Computed values

Calculations on Ge with 25% Si, doped with 10^19 cm⁻³ Ga, grown at 900 °C with our DFT code (r²SCAN) (remark: an upper limit) yield a base-10 logarithm of the compensating charge per cubic centimeter of 12.
With our DFT code (r²SCAN), we obtain for Be-doped BAs (10^19.75 cm⁻³) grown at 900 °C with an anion share of 1 (remark: an upper limit) a base-10 logarithm of the compensating charge per cubic centimeter of 12.
With VASP (PBEsol with hybrid band edges), we obtain for Ag-doped SnS (10^16.3 cm⁻³) grown at 300 °C with an anion share of 1 (remark: an upper limit) a base-10 logarithm of the compensating charge per cubic centimeter of 12.
Calculations on Ge, doped with 10^20.15 cm⁻³ Ga, grown at 600 °C with our DFT code (r²SCAN) (remark: an upper limit) yield a base-10 logarithm of the compensating charge per cubic centimeter of 12.
With our DFT code (r²SCAN), we obtain for InP grown in a hydrogen ambient (10^−4 bar, 600 °C, anion share 0.7) with Mg at a doping level of 10^17.05 cm⁻³ and given a post-growth anneal at 600 °C (remark: an upper limit) a base-10 logarithm of the compensating charge per cubic centimeter of 12.
With VASP (PBEsol with hybrid band edges), we obtain for Be-doped GaAs (10^19.5 cm⁻³) grown at 1000 °C with an anion share of 0.4 a base-10 logarithm of the compensating charge per cubic centimeter of 16.31 and a supersaturation (μ − μ$_{sat}$) of -0.353 eV.
With VASP (PBEsol), we obtain for K-doped SnO (10^18.75 cm⁻³) grown at 300 °C with an anion share of 1 (remark: an upper limit) a base-10 logarithm of the compensating charge per cubic centimeter of 12.
With our DFT code (r²SCAN), we obtain for GaSb, doped with 10^18.77 cm⁻³ Zn, grown at 600 °C with anion share 0.5 (remark: an upper limit) a base-10 logarithm of the compensating charge per cubic centimeter of 12.
With VASP (PBEsol), we obtain for diamond (C) containing 10^19 B atoms/cm³, synthesized in 10^−1 bar of hydrogen at 1700 °C and subsequently heat-treated at 600 °C (remark: hydrogen from H2 or its compound with the anion, whichever gives it the lower chemical potential; an upper limit) a base-10 logarithm of the compensating charge per cubic centimeter of 12.
With VASP (PBEsol with hybrid band edges), we obtain for Na-doped SnS (10^18.8 cm⁻³) grown at 400 °C with an anion share of 0.9 (remark: an upper limit) a base-10 logarithm of the compensating charge per cubic centimeter of 12.
With VASP (PBEsol with hybrid band edges), we obtain for lithium-doped CuGaO$_{2}$ with a dopant concentration of 10^18.5 cm⁻³, grown at 900 °C with anion and copper shares of 0.54 and 1 respectively a base-10 logarithm of the compensating charge per cubic centimeter of 17.64.
With HSE06 defect energies in mass action, we obtain for 4H-SiC grown at T = 1200 °C with anion share 1 and doped with Al to 10^17.9 cm^-3 (remark: an upper limit) a base-10 logarithm of the compensating charge per cubic centimeter of 12.